Calculated properties

PBEsol ΔSCF on r²SCAN+rVV10 geometries gives a surface Ti atom (bonded to H and 8 Si, and to Ge of the adsorbate; level with the adsorbate-free surface's top heavy atom) beside reacted GeH4 (split into GeH3 (on Si and Ti) and H (on Si and Ti)) on clean C54-TiSi2(001) (0.64 nm⁻² coverage) (remark: its lab check passed, but had no case like this; the thin slab distorts; the surface is metastable, as it has a lower form; other products may be lower) a Ti 2p3/2 binding energy shift relative to the substrate peak of 0.34 eV.